First-principles data

Formula; Symmetry; Case; Method; Remark; Result; lab value
TaW; Cmmm; -; DFT (r2SCAN); -; "density of electronic states g(E) within roughly 0.2 eV on either side of the Fermi level 0.733 states/eV per atom; average Fermi velocity 6.474 10⁵ m/s"; -
Cu2CoSiTe4; I-42m; -; DFT-PBE; not the ground state; "density of electronic states g(E) within roughly 0.2 eV on either side of the Fermi level 0.552 states/eV per atom; spin polarisation near the Fermi level -40.38 %; maximum site-projected spin moment 1.840 μB"; -
monoclinic MnZnS2; Cm, monoclinic; +0.5% biaxial strain in the (001) plane; PET-OMat-S (machine-learned potential); -; V/N 21 Å3/atom; -
hexagonal ordered Sc0.875Ga0.125N; P-6m2, hexagonal; -; DFT-PBEsol; -; V/N 13 Å3/atom; -
rock-salt BeSe; -; -; DFT (r2SCAN); -; "mass density 4.916 g/cm³; mean nearest-neighbor separation 2.458 Å; lattice parameter a 4.917 Å; minimum pair distance r_min around Be sites 2.458 Å"; BeSe (F-43m): density 4.32 g/cm³
Hf2TiS3Se3; -; sheet; DFT-PBE; -; CBM depth below vacuum 5.3 eV; -
V3GeSe8; -; ultrathin sheet, +4.8% biaxial strain in its plane; DFT (LDA); -; "density of electronic states g(E) within roughly 0.2 eV on either side of the Fermi level 0.671 states/eV per atom; spin polarisation near the Fermi level 17.58 %; maximum site-projected spin moment 0.603 μB"; -
Ti2CoCu; P4/mmm; +2% uniaxial strain along [100]; DFT-PBEsol; -; "density of electronic states g(E) within roughly 0.2 eV on either side of the Fermi level 1.168 states/eV per atom; average Fermi velocity 2.616 10⁵ m/s; energy relative to the unstrained structure 1.656 meV atom⁻¹; longitudinal stress in uniaxial tension (+) or compression (−) 2.567 GPa"; -
bcc Ta; -; -; AM05; -; bulk modulus B 209 GPa; bulk modulus 200 GPa (298 K, isothermal)
shandite-type Rh3Pb2Se2; -; at 2 GPa; DFT-PBEsol; -; volumetric change -1.935 %; -
AlI3; -; ultrathin sheet, +1% biaxial strain in its plane; DFT (r2SCAN); -; "mean nearest-neighbor separation 2.772 Å; vertical distance between the top and bottom atoms 3.171 Å; minimum distance from I to its nearest neighbors 2.772 Å; d_max from I to its first coordination shell 2.772 Å"; -
rhombohedral PbSi4CGe4; R3m, rhombohedral; -; PET-MAD-S 1.6 (machine-learned potential); -; "Voigt–Reuss–Hill shear modulus 22.07 GPa; Hill Young's modulus EH 60.15 GPa; C11 102.9 GPa; C12 46.33 GPa; C13 63.62 GPa; C33 108.3 GPa"; -
PdNi3GeSi3; Pm; -; BLYP; -; V/N 14 Å3/atom; -
tetragonal Ba2SrTi3O9; P4mm, tetragonal; +1.6% biaxial strain in the (001) plane, other dimensions held; vdW-DF; -; calculated min. direct gap 2.143 eV; -
monoclinic Mg2Cd3HgTe6; Cm, monoclinic; -; HSE06@PBE; -; calculated min. direct gap 1.476 eV; -
trigonal Pb2HgS3; P-3m1, trigonal; -; PET-MAD-S 1.6 (machine-learned potential); -; "C11 63.57 GPa; C12 70.19 GPa; C13 47.15 GPa; C33 87.74 GPa; C44 -4.67 GPa"; -
ZrNbB4; P6/mmm; -; DFT-PBEsol; -; "density of electronic states g(E) within roughly 0.2 eV on either side of the Fermi level 0.230 states/eV per atom; Voigt–Reuss–Hill shear modulus 235.9 GPa; Hill Young's modulus EH 550.5 GPa; C11 600.5 GPa; C12 94.06 GPa; C13 155.3 GPa"; -
pseudocubic CdIn2Se4; -; +6.75% shear strain between [110] and [001]; DFT-PBEsol; -; softest optical mode frequency at q = 0 (negative if unstable) 48.52 cm^-1; -
monoclinic WTi3O8; C2/m, monoclinic; +2% biaxial strain in the (001) plane, other dimensions held; DFT (r2SCAN); doubtful: the average over energy may be far from the value at the Fermi level itself, and can even change the other way; "density of electronic states g(E) within roughly 0.4 eV on either side of the Fermi level 0.380 states/eV per atom; spin polarisation near the Fermi level 66.22 %"; -
monoclinic Fe7Co; P2/m, monoclinic; +1.6% biaxial strain in the (100) plane; DFT-PBE; -; "d_max from Co to its first coordination shell 2.489 Å; relative change in the (100) interplanar spacing -1.045 %"; -
ZrSSe; -; ultrathin sheet; GFN1-xTB (tight binding); -; calculated band gap 0.8 eV; -
tetragonal ordered Ca0.5Ba0.5SnO3; P4/mmm, tetragonal; -; DFT (r2SCAN); -; CBM effective mass 0.22 m_0; -
rhombohedral Tl3AsS3; R3m, rhombohedral; -; GLLB-SC; -; calculated min. direct gap 1.753 eV; -
berlinite (AlPO4); -; at 15 GPa; r2SCANh; -; calculated band gap 8.0 eV; AlPO4 (phase not stated) at ambient pressure: optical gap 8.1 eV